Within LAK on r2SCAN geometries, an O atom (neighbours In at 2.07 Å (which has 4 O), In at 2.13 Å (5 O), In at 2.13 Å (5 O); 2.58 Å from the defect) at an O vacancy holding one H (charge 0; as H on metal; the missing O was bonded to 3 In and 1 Ga; nearest metals In at 1.9 Å, Zn at 2.1 Å, In at 2.3 Å, Ga at 3.0 Å and Ga at 3.5 Å) in underdense amorphous InGaZnO4 of density 5.53 g/cm³ (remark: not checked against measurements; a learned potential made the glass; this form is never the stable one in HSE06) is found to have a Fermi contact coupling A_iso of ¹⁷O of -94.0 MHz, a ¹⁷O hyperfine tensor eigenvalue closest to zero of -84.0 MHz, an intermediate-magnitude principal component of the oxygen-17 hyperfine interaction of -84.0 MHz and a largest-magnitude principal component of the oxygen-17 hyperfine interaction of -114 MHz. Within LAK on r2SCAN geometries, an O atom (neighbours Ga at 1.90 Å (which has 4 O), Zn at 1.96 Å (3 O), Zn at 1.99 Å (3 O), Zn at 2.00 Å (4 O); 2.55 Å from the defect) at an O vacancy (charge +1; the missing O was bonded to 1 Ga and 3 Zn; nearest metals Zn at 1.9 Å, Zn at 1.9 Å, Ga at 2.0 Å, Zn at 2.1 Å and Zn at 3.7 Å) in Ga-Zn-O in the amorphous phase (Ga:Zn at. ratio 1:1) (remark: not checked against measurements; a learned potential made the glass; this form is never the stable one in HSE06) is found to have a Fermi contact coupling A_iso of ¹⁷O of -63.4 MHz, a ¹⁷O hyperfine tensor eigenvalue closest to zero of -53.1 MHz, an intermediate-magnitude principal component of the oxygen-17 hyperfine interaction of -53.5 MHz and a largest-magnitude principal component of the oxygen-17 hyperfine interaction of -83.7 MHz.